DFT results

Within HSE06 on r2SCAN+rVV10 geometries, the non-polar Pbcn phase of HfO₂ with 6.25% of the cations replaced by Sc and 3.12% by W (σ = 0, single SQS configuration, Hf₂₉Sc₂WO₆₄) (remark: not checked against measurements) is found to have an energy relative to the polar orthorhombic Pca2_1 phase of -16.7 meV per formula unit. SiH₃Cl adsorbed on Si-terminated MnP-structured RhSi(011) (b < a < c) precovered with 15.2 F nm⁻² (surface cell area 1.58 nm²) was studied in rev-vdW-DF2 (remark: the surface itself rearranges; the layer rearranges into a lower form than its reference; an adsorbed state may be short-lived; the layer has a lower arrangement that the search missed; may include a further rebuilding of the surface; the layer is metastable), where its adsorbate net charge from Bader charge analysis equals 0.03 e, its work-function difference between the surface with and without the adsorbate equals -0.19 eV and its harmonic ν_max of the adsorbate equals 2204 cm^-1. An ordered monolayer of the phosphonic acid C6H7O3P (R-PO(OH)2 → RPO3H* + H*, R = phenyl, H* on a surface anion) on bare (11̄02) surface of α-Al₂O₃ (areal density 2.74 nm⁻², 2-molecule supercell) was studied in BEEF-vdW on rev-vdW-DF2 geometries (remark: this kind of calculation missed its lab check; such changes were mostly too negative; protons moved, so the layer isn't quite the equation's product), where its coating-induced vacuum level shift without band bending equals -0.07 eV. Hᵢ diffusion in titanium silicocarbide (Ti₃SiC₂) in P6₃/mmc (tunneling neglected, along the fastest diffusion direction, which lies in the (001) plane) was studied in PBEsol + harmonic transition-state theory on rescaled r2SCAN geometries and vibrations (remark: not checked against measurements), where its log10 of the diffusion coefficient in m²/s at 100 °C equals -11.3, its log10 of the diffusion coefficient in m²/s at 400 °C equals -9.2, its log10 of the diffusion coefficient in m²/s at 800 °C equals -8.2, its effective activation energy of diffusivity, −k_B d(ln D)/d(1/T), at 400 °C equals 0.35 eV and its log10 D_0 (D_0 in m²/s, T = 400 °C) equals -6.5. A Si atom (bonded to 1 O at 1.64 Å and 3 Si at 2.33 to 2.42 Å; bonded to the added O; 0.7 Å into the Si from the interface) at a Si dangling bond (backed by three Si) with added OH (charge 0; 0.5 Å into the amorphous HfO2 from the interface) in a stack of HfO₂/Si(001) was studied in HSE06 ΔSCF (remark: atoms' shifts narrowly missed their lab check; one small model of the interface; the frozen core made Si's shifts 12% too large in test molecules), where its ΔBE (Si 2p, same atom, with defect minus without) equals 0.58 eV. Within RPBE//rev-vdW-DF2, the elementary step Al(CH₃)₃I* → Al(CH₃)₃* + I* on D0₂₃-type ZrAl₃(110) with Al termination (remark: this method puts whole depositions too far uphill; an adsorbate has partly split) is found to have a ΔE_rxn (species adsorbed separately) of -0.44 eV. the reaction HI* → H* + I* on Rh(111) precovered with 1.9 (MeCp) per nm² (surface cell area 1.57 nm²) was studied in optB88-vdW//rev-vdW-DF2 (remark: the same calculation in rev-vdW-DF2 missed its lab check on clean surfaces' barriers; the saddle is mainly another motion than the bond's breaking), where its reverse activation barrier from the separately adsorbed products equals 2.04 eV. Within DD-r2SCAN, the (N(O) + Li(Zn)) complex in IGZO (InGaZnO₄) in P2/m (cations ordered, O site, first shell of 2 Ga + 2 Zn with mean distance 2.03 Å, m_tot = 2 μB at q = +2 and 1 μB at q = +1, metastable (not lowest-energy) state at q = +1) (remark: one charge is never the lowest (negative U)) is found to have a charge-state transition level (+/2+) referenced to the VBM of 1.84 eV and a charge-state transition level (+/2+) under the CBM of 2.24 eV. Within r²SCAN, a Zn atom (bonded to 5 O; to 4 O without the defect; 3.69 Å from the defect) at an O vacancy (charge 0; the missing O was bonded to 3 Ga; nearest metals Ga at 1.4 Å, Ga at 1.7 Å, Ga at 2.4 Å, Zn at 3.4 Å and Zn at 3.7 Å) in amorphous Ga-Zn oxide (Ga:Zn = 1:2) (remark: such values missed their lab check; a learned potential made the glass; includes a lasting rearrangement of the glass) is found to have a ⁶⁷Zn NMR quadrupolar coupling parameter C_Q of -15.4 MHz and an EFG asymmetry parameter η of 0.66. Within HSE, the (Mn(Ga) + As(N)) complex in gallium(III) nitride (GaN) (charge +1, spin 3/2, about Cs symmetry, nucleus: N with 1 Mn at 1.90 Å and 3 Ga at 1.98 Å, 1.9 Å from the atom with the most spin) is found to have an a_iso(¹⁴N) of -5.01 MHz, a dipolar hyperfine coupling T of ¹⁴N (A∥ = A_iso + 2T) of -2.81 MHz, a quadrupolar coupling constant C_Q for nitrogen-14 of 1.15 MHz, an EFG asymmetry parameter η of 0.31, a ∫(ρ↑ − ρ↓) dV over the atom's Voronoi cell of -0.101 electrons and a s-projected spin magnetization within the atom's PAW sphere of -0.007 electrons. Within rev-vdW-DF2, a MoSi₂N₄ homobilayer, layers parallel, sliding from AbBcBbA BcCaCcB into AbBcBbA CaAbAaC stacking (under a normal load of 2 GPa, stacking sequence read from the bottom, uppercase = anion) (remark: not checked against measurements) is found to have a lattice constant a (taken from the isolated layer and kept fixed) of 2.903 Å, a change in the potential step ΔV = V(vacuum above) − V(vacuum below) of -399.8 mV, a 2D switchable OOP polarization (half the absolute change in dipole moment per area) of 1.770 pC/m, a maximum shear stress along the interlayer sliding path of 753 MPa, a C11 component of the monolayer's 2D stiffness tensor of 538.8 N/m and a C12 component of the monolayer's 2D stiffness tensor of 154.8 N/m. Within r2SCAN+rVV10, a C atom (in CH3; bonded to 3 H, and to Si of the surface) of reacted AlMe2(OiPr) (split into C4H10AlO (on Ge and Si) and CH3 (on Si)) on buckled-dimer Si₀.₅Ge₀.₅(100)p(2×2) surface without adsorbates (θ = 0.82 nm⁻²) (remark: one random arrangement of the alloy; other products may be lower) is found to have a d_C-H of 1.09 Å, a C–Si(surf) bond length of 1.89 Å and a z coordinate relative to the highest non-hydrogen atom of the slab without adsorbate of 1.3 Å. Within transition-state theory on HSE06-D3(BJ)//r2SCAN+rVV10, the reaction O-H* + MoCl5 → O-MoCl4* + HCl (first ligand exchange) on monoclinic HfO₂(1̄11) with hydroxyl coverages of 2.3 OH/nm² (terminal) and 2.3 OH/nm² (bridging) (1.31 nm² surface cell) (remark: r2SCAN+rVV10 missed its lab check on barriers; a higher saddle may lie on the way; a lower path may exist; other bonds change too) is found to have a log10(k/s⁻¹) from the adsorbed state at 100 °C of -2.7, a log10(k/s⁻¹) from the adsorbed state at 200 °C of 0.7, a log10(k/s⁻¹) from the adsorbed state at 300 °C of 3.0 and a log10(k/s⁻¹) from the adsorbed state at 400 °C of 4.6. Si(CH3)3(OH) adsorbed on W(110) was studied in detailed balance with unit sticking on rev-vdW-DF2 (remark: this method missed its lab check on binding energies), where its log10 k_des(200 °C) in s⁻¹ equals 6.2, its log10 k_des(300 °C) in s⁻¹ equals 8.0 and its log10 k_des(400 °C) in s⁻¹ equals 9.3. Within r²SCAN, Ir migration by the vacancy mechanism in Nb2N in P-31m (on Nb's site, paired with a vacancy of Nb) is found to have a Bader atomic charge of iridium in the transition-state configuration of -0.55 e, a transition-state iridium magnetic moment of 0 Bohr magnetons, a V_rel (saddle point) of -4.8 Å3 and a d_min(Ir-N) at the TS of 2.07 Å. Within r2SCAN+rVV10, the band of the O-H stretch of weakly hydrogen-bonded OH bonded to Si (the higher in wavenumber of 2 such; 2 modes per cell) at the reacting site before the step Sn-O-H* + HfCl4 → Sn-O-HfCl3* + HCl (earlier: SnCl4 binds at O-H and loses Cl as HCl, then H2O replaces the grafted group's Cl with OH, releasing HCl (three times)) on alpha-cristobalite SiO₂ (101) surface carrying 4.9 × 10¹⁴ single silanols/cm² (cell area 1.6 nm²) is found to have a ⟨d⟩ of the stretching bonds of 0.965 Å, a k_∥ (Cartesian, interatomic, along the bond) of 48.7 eV/Å² and a hydrogen-bonding distance r(H···O) of 2.52 Å. Ir on Ti's site in tetragonal SrTiO3 in I4/mcm (charge 0, spin 1/2, about C1 symmetry, nucleus: O with 1 Ir at 1.96 Å, 1 Ti at 1.99 Å and 2 Sr at 2.67 Å, 1.96 Å from the atom with the most spin) was studied in HSE (remark: some of the distortion may be the host's own), where its a_iso(¹⁷O) equals -5.63 MHz, its axial component of the ¹⁷O hyperfine tensor, (A∥ − A_iso)/2 equals -13.7 MHz, its electric quadrupole interaction constant eQV_zz/h of O-17 equals -5.21 MHz, its EFG asymmetry parameter η equals 0.46, its ∫(ρ↑ − ρ↓) dV over the atom's Voronoi cell equals 0.083 electrons and its s-projected spin magnetization within the atom's PAW sphere equals 0.001 electrons. Within ωB97M-V//ωB97X-D3(BJ), the gas-phase dissociation BBr3(NHMe2)⁺ → BBr3 + HNMe2⁺ (remark: not checked against measurements) is found to have a ΔE_diss(0 K) of 0.73 eV. Within rev-vdW-DF2, substitutional Pd on one Si site 3.1 Å below the Si-terminated PtSi(011) surface (crystal axes b, a, c in order of increasing length) (remark: this method missed its lab check on pure metals) is found to have a ΔE_sub (Pd from Pd(s), Si to Si(s)) of 1.11 eV and a segregation energy E_seg with respect to the same type of site at a depth of 5.1 Å (negative if this site is favoured) of 0.17 eV. Within GGA-PBEsol, an isolated Ru adatom on Ru-doped Cu(111) (25% substitution in the first layer) (remark: functionals disagree on its spin; the added element's arrangement is assumed) is found to have a closest Cu separation at the diffusion saddle point (lowest-barrier hop) of 2.27 Å, an adatom height at the transition state of the easiest hop, relative to the clean surface's outermost atom of 1.38 Å, a q_Bader(TS), lowest-barrier hop of 0.00 e and an adatom spin moment magnitude (Hirshfeld) at the lowest-barrier hopping saddle point of 0.91 Bohr magnetons. The (Y(Hf) + N(O)) complex in hafnium orthosilicate (HfSiO₄) in I4₁/amd (charge 0, spin 1, about Cs symmetry, nucleus: O with 1 Si at 1.63 Å and 2 Hf at 2.13 to 2.29 Å, 2.59 Å from the atom with the most spin, mean of 2 alike) was studied in HSE, where its net p-electron spin within the atom's projector augmented-wave sphere equals 0.057 electrons. The (Sc(Si) + P(Si)) complex in 4H-silicon carbide in P6₃mc (ground-state configuration in each charge state) was studied in DD-r2SCAN (remark: not checked against measurements), where its trace of the relaxation volume tensor for q = +1, E_F at the VBM equals 6.4 Å3, its relaxation volume for q = +1, E_F at the CBM equals 6.9 Å3, its dE_f/dε_∥ ((001) biaxial strain, tension positive, charge state +1, E_F = E_VBM) equals -262 meV/%, its dE_f/dε for uniaxial stress ∥ [100] (ε > 0 in tension, q = +1, E_F = E_VBM, min. over orientations) equals -127 meV/% and its strain coefficient of the formation energy (tension positive) for uniaxial loading along [100] with free lateral relaxation, most positive over orientations, charge +1, Fermi level at E_V equals -88 meV/%. Within HSE06 (relaxed in HSE06), interstitial O in amorphous In-Zn-O with an In/Zn atomic ratio of 1/1 (site hosting a peroxo group at defect charge 0, one O having Zn neighbors at 1.96 and 2.09 Å, its partner Zn at 2.06 Å and In at 2.13 Å) (remark: a learned potential made the glass; not checked against measurements, and a related check on crystals missed; one site in one model) is found to have a charge-state transition level (-/0) under the CBM of 0.12 eV, a charge-state transition level (2-/-) under the CBM of 0.90 eV, a charge-state transition level (2-/0) referenced to the VBM of 1.43 eV, an acceptor ionization energy (-/0) of 1.83 eV and a charge-state transition level (2-/-) referenced to the VBM of 1.04 eV. An O atom (neighbours Ga at 1.80 Å (which has 4 O), Zn at 1.98 Å (4 O), Ga at 2.02 Å (5 O)) in Ga-Zn-O in the amorphous phase (Ga:Zn at. ratio 1:1) (undefected host, quenched structure no. 6) was studied in LAK ΔSCF on r2SCAN geometries (remark: not checked against measurements; a learned potential made the glass), where its O 1s core-level binding energy shift relative to the O average in the defect-free film equals -0.57 eV.